Simulation summary

## gaseous GaCl3(py)⁻, doublet, anion of: trichloro(pyridine)gallium
ωB97X-D3(BJ) results
vibrational zero-point energy: 2.498 eV

## gaseous CdBr⁺, singlet, cation of: cadmium monobromide
ωB97X-D3(BJ) results
vibrational zero-point energy: 0.018 eV
vibrational frequency (harmonic): 292 cm-1

## gaseous SnCl3(dmae)⁺, doublet, rearranged, cation of: trichloro(2-dimethylaminoethoxo)tin
ωB97X-D3(BJ) results
vibrational zero-point energy: 4.024 eV

## gaseous Al(CH2SiMe3)Cl2⁺, doublet, rearranged, cation of: dichloro(trimethylsilylmethyl)aluminium
ωB97X-D3(BJ) results
vibrational zero-point energy: 3.826 eV

## gaseous POI2, name: diiodooxophosphorus
ωB97X-D3(BJ) results
vibrational zero-point energy: 0.157 eV

## gaseous Sn(NMe2)3, name: tris(dimethylamido)tin
ωB97X-D3(BJ) results
vibrational zero-point energy: 6.690 eV

## gaseous SOBr2⁻, doublet, anion of: thionyl bromide
ωB97X-D3(BJ) results
vibrational zero-point energy: 0.127 eV

## gaseous RuCl2(CO)4, name: tetracarbonyldichlororuthenium
ωB97X-D3(BJ) results
vibrational zero-point energy: 1.013 eV